DFT results

According to r2SCAN, an O dangling bond (backed by one Si) with added H near the interface of SiO2 on Si(111) (model 2) (0.7 Å into the amorphous SiO2 from interface 2) (remark: one site in one model; a lower structure may be missing; the same calculation in HSE06 missed its lab check) has a H dissociation energy to an interstitial site 1.5 Å into a-SiO2, E_F at the Si VBM (positive if bound) of 2.53 eV, a H dissociation energy to an interstitial site 1.5 Å into a-SiO2, E_F at the silicon midgap (positive if bound) of 2.69 eV and an E_bind(H) referenced to H interstitial 1.5 Å deep in a-SiO2, E_F = E_C of Si, positive for binding of 2.69 eV.